DFT results

Crystal; Symmetry; Case; Theory; Remark; Result; experiment
B-V2O5; C2/c; -; vdW-DF; doubtful: it includes the strain energy of another functional's geometry; E_f -2.5 eV per atom; V2O5 (Pmmn): formation enthalpy = -373 kcal/mol (298 K)
Mg3S5SeZn3; Cm, monoclinic; (010)-oriented surface, 17.7 Å slab; HSE12; -; ionization potential 7.0 eV; -
FeSc5; P-1, triclinic; -; DFT-LDA; -; density of states within about 0.4 eV of the Fermi energy 1.277 states/eV per atom; -
Ni3Sc2Y; P4/mmm, tetragonal; (110)-oriented surface, 4.5 Å slab; HSE12s; doubtful: it includes the strain energy of another functional's geometry; specific surface energy 1.1 J/m^2; -
Al2InMgSr; Imm2, orthorhombic; Ba replacing Sr, 1/9 substitution; HSE06 hybrid DFT; doubtful: it includes the strain energy of another functional's geometry; energy of substitution -0.1 eV; -
Hf4SSe; P-6m2, hexagonal; neutral S vacancy, 24-atom simulation cell; r2SCAN meta-GGA; -; "average outward displacement of the defect's nearest neighbors -0.072 Å; maximum host-atom displacement 0.074 Å"; -
Bi3Mg2PSr4; Cm, monoclinic; -; DFT (PBEsol); -; calculated VBM–CBM gap 0.5 eV; -
BPt2; -; (010) slab, thickness ≈ 8 Å; DFT-LDA; -; work function φ 5.4 eV; -